We ran r2SCAN on Pt substituting for Ti (6-fold site) in ε-TiO (1-in-18 replacement) and found that its N(E) within ~0.4 eV of EF is 0.236 states/eV per atom.
When YPt2Zn (P4/mmm) is calculated with OFR2, the N(E) within ~0.4 eV of EF is 0.250 states/eV per atom.
When Ti substituting for Si in TaSi₂ (P3₂12) (1-in-18 replacement) is calculated with r2SCAN+SOC, the N(E) within ~0.4 eV of EF is 0.309 states/eV per atom.
We ran r2SCAN on Si substituting for Ge in CoMn₂Ge (F4̄3m) (1-in-8 replacement) (remark: doubtful: the run may have ended in a false, metastable or unconverged electronic or spin state) and found that its N(E) within ~0.4 eV of EF is 0.626 states/eV per atom and its spin polarization around the Fermi energy is -41.25 %.
When a neutral Ca-on-Y antisite defect in CuAgYCa (F4̄3m) (32-atom host supercell) is calculated with mBEEF, the N(E) within ~0.4 eV of EF is 0.677 states/eV per atom.
When Si substituting for As in rock-salt InAs (Fm3̄m) (1-in-16 replacement) is calculated with PBEsol, the N(E) within ~0.4 eV of EF is 0.543 states/eV per atom.
When Pb substituting for Ta in TaS₂ (R3̄m) (1-in-8 replacement) is calculated with HISS, the N(E) within ~0.4 eV of EF is 0.354 states/eV per atom.
When a neutral In-on-Au antisite defect in InAu₃ (Pm3̄m) (32-atom host supercell) is calculated with PBEsol (remark: doubtful), the N(E) within ~0.4 eV of EF is 0.340 states/eV per atom.